Computed values

At the r2SCAN+rVV10 level, ZnSr3O (Pm-3m, #221) shows a reflectance at 450 nm of 33 %, a reflectance at 550 nm of 34 %, a reflectance at 633 nm of 33 % and a reflectance at 650 nm of 33 %.

At the DFT-r2SCAN level, Bi2RhMg8 (C2/m, #12) shows a reflectance at 450 nm of 58 %, a reflectance at 550 nm of 56 %, a reflectance at 633 nm of 57 % and a reflectance at 650 nm of 57 %.

According to DFT-r2SCAN, CoB (Cmcm, #63) has a reflectance at 450 nm of 49 %, a reflectance at 550 nm of 54 %, a reflectance at 633 nm of 53 % and a reflectance at 650 nm of 52 %.

According to DFT-r2SCAN, NiTi4Si (P4/mcc, #124) has a reflectance at 450 nm of 51 %, a reflectance at 550 nm of 50 %, a reflectance at 633 nm of 56 % and a reflectance at 650 nm of 56 %.

According to DFT-r2SCAN, AgBa2Ge2Si (Fmmm, #69) has a reflectance at 450 nm of 39 %, a reflectance at 550 nm of 44 %, a reflectance at 633 nm of 42 % and a reflectance at 650 nm of 42 %.

According to DFT-r2SCAN, Sn4Ga3MgBa2 (P-4m2, #115) has a reflectance at 450 nm of 61 %, a reflectance at 550 nm of 59 %, a reflectance at 633 nm of 56 % and a reflectance at 650 nm of 56 %.

At the DFT-r2SCAN level, MgCu5Al2 (I41/amd) shows a reflectance at 450 nm of 56 %, a reflectance at 550 nm of 54 %, a reflectance at 633 nm of 41 % and a reflectance at 650 nm of 40 %.

According to DFT-r2SCAN, AlGaIr (Pnma, #62) has a reflectance at 450 nm of 42 %, a reflectance at 550 nm of 44 %, a reflectance at 633 nm of 42 % and a reflectance at 650 nm of 41 %.

At the DFT-r2SCAN level, Zn2CuNi3 (P4/mmm, #123) shows a reflectance at 450 nm of 47 %, a reflectance at 550 nm of 59 %, a reflectance at 633 nm of 63 % and a reflectance at 650 nm of 64 %.

At the DFT-r2SCAN level, Au7V (Fm-3m, #225) shows a reflectance at 450 nm of 55 %, a reflectance at 550 nm of 66 %, a reflectance at 633 nm of 78 % and a reflectance at 650 nm of 79 %.

At the DFT-r2SCAN level, Fe7Mn (I4/mmm, #139) shows a reflectance at 450 nm of 46 %, a reflectance at 550 nm of 49 %, a reflectance at 633 nm of 49 % and a reflectance at 650 nm of 49 %.

According to DFT-r2SCAN, InCuZr (F-43m, #216) has a reflectance at 450 nm of 48 %, a reflectance at 550 nm of 51 %, a reflectance at 633 nm of 47 % and a reflectance at 650 nm of 47 %.